crystal & case & functional & remark & shift of the vacuum level from the unmodified surface (against the potential deep in the slab) [eV] \\
\hline
initially clean m-HfO2(-111) after O → 2 Cl exchange at 5.3 O sites per nm² & 1.31 nm² cell & RPBE//r2SCAN+rVV10 & a rebuilt layer, which a real surface needn't reach & 2.24 \\
low (α) cristobalite SiO2(101) with 4.9 nm⁻² single silanols, after Cl substitution of 3.7 nm⁻² OH & 1.63 nm² cell & r2SCAN+rVV10 & - & 0.52 \\
restructured bare (010) surface of β-Ga2O3 following adsorption of 0.7 molecules of HF per square nanometer & 1.37 nm² cell & HSE06//r2SCAN+rVV10 & a rebuilt layer, which a real surface needn't reach & -0.30 \\
monolayer MoS2 with 8.6 S per nm² replaced by F & 1.40 nm² cell & rev-vdW-DF2//r2SCAN+rVV10 & a rebuilt layer, which a real surface needn't reach & -0.23 \\
initially clean m-ZrO2(-111) after O → 2 F exchange at 10.5 O sites per nm² & 1.33 nm² cell & r2SCAN+rVV10 & a rebuilt layer, which a real surface needn't reach & 2.01 \\
surface formed by adsorbing HCl on bare AlN(10-10) at an areal density of 9.7 nm⁻² & 0.93 nm² cell & HSE06//r2SCAN+rVV10 & a rebuilt layer, which a real surface needn't reach & 2.80 \\
F/NH-terminated β-Si3N4(0001) surface (6.0 F and 6.0 NH per nm²) after replacement of 1.3 N atoms per nm² with 3 F each & 1.50 nm² cell & r2SCAN+rVV10 & a rebuilt layer, which a real surface needn't reach & 0.42 \\
H-passivated Si(111) slab, one H per top Si atom, with 6.9 H per square nanometre adsorbed on it & 1.15 nm² cell & HSE06//r2SCAN+rVV10 & a rebuilt layer, which a real surface needn't reach; r2SCAN+rVV10 missed its lab check on level shifts & 0.12 \\
hydroxylated bixbyite In2O3(111) with a bridging OH coverage of 3.4 per nm², in which 0.6 OH per nm² have been replaced by Cl & 1.78 nm² cell & rev-vdW-DF2//r2SCAN+rVV10 & - & 0.34 \\
hydroxylated anatase-phase TiO2(001), 4.7 terminal OH per nm², after adsorbing 1.6 HF per nm² & 1.28 nm² cell & RPBE//r2SCAN+rVV10 & a rebuilt layer, which a real surface needn't reach & -0.32 \\
clean p(2×2)-reconstructed Ge(100) surface with asymmetric (buckled) dimers after uptake of 12.5 Br atoms/nm² & 1.28 nm² cell & r2SCAN+rVV10 & a rebuilt layer, which a real surface needn't reach; this method missed its lab check on level shifts & 1.27 \\
GaN(0001) with 75% of the surface Ga atoms terminated by OH and 25% by H2O, after replacement of 5.7 OH/nm² with Cl & 1.05 nm² cell & RPBE//r2SCAN+rVV10 & a rebuilt layer, which a real surface needn't reach; the polar slab has an unscreened field; the starting surface has a lower form & 0.85 \\
initially bare MgO(100), after adsorbing 0.7 HF per nm² & 1.41 nm² cell & r2SCAN+rVV10 & - & 0.52 \\
OH-terminated amorphous Al2O3 (restructured, HF uptake of 7.2 molecules nm⁻²) & 1.11 nm² cell & HSE06//r2SCAN+rVV10 & a rebuilt layer, which a real surface needn't reach; one patch of a glass that a learned potential made & 1.67 \\
initially bare wurtzite ZnO(10-10), after replacing 6.0 O per nm² by 2 Cl each & 1.34 nm² cell & RPBE//r2SCAN+rVV10 & - & 1.33 \\
OH-terminated amorphous InGaZnO4 (restructured, HCl uptake of 5.2 molecules nm⁻²) & 1.16 nm² cell & rev-vdW-DF2//r2SCAN+rVV10 & a rebuilt layer, which a real surface needn't reach; one patch of a glass that a learned potential made & 1.48 \\